## anatase TiO2 (I41/amd), Cr on Ti's site, charge +1, spin 1/2, about Cs symmetry, nucleus: Ti with 6 O at 1.87 to 2.02 Å, 3.0 Å from the atom with the most spin, mean of 2 alike
DD-PBE0 on HSE06 geometries results
remark: not checked against measurements
C_Q(⁴⁷Ti): 10.9 MHz

## C-type Y2O3, titanium substituting for yttrium, charge 0, spin 1/2, on the Y site with 6 O at a mean 2.28 Å, about S6 symmetry, nucleus: Ti with 6 O at 2.14 to 2.16 Å, part of the defect and with the most spin
r2SCAN on HSE06 geometries results
remark: not checked against measurements
C_Q(⁴⁷Ti): -24.9 MHz